DFT results

compound & symmetry & system & functional & lowest ω$_{opt}$(Γ) (< 0 if imaginary) [cm^-1] \\
\hline
Au$_{4}$GeBi$_{2}$S & I4/mmm, no. 139 & - & r2SCAN meta-GGA & -204.6 \\
BaPb3Se4 & Cmmm & - & DFT-LDA & 25.72 \\
Fe2AlSi & P4/mmm & -3.6% biaxial strain in the (100) plane, other dimensions held & MACE-MPA-0 (machine-learned potential) & 243.0 \\
PbSiGe$_{2}$ & Pmm2, no. 25 & - & GAM & 63.16 \\